Simulation summary

r2SCAN meta-GGA gives the (100) surface of Li2SrSnSe4 in I-42m (7.0 Å film) a theoretical smallest direct gap of 2.656 eV.
DFT (PBEsol) predicts that a neutral Au vacancy in Au3InSnBi in R3 (24-atom cell) has a mean radial shift ⟨Δr⟩ of the defect's first neighbours (negative if inward) of 0.048 Å and a greatest distance moved by any host atom of 0.282 Å.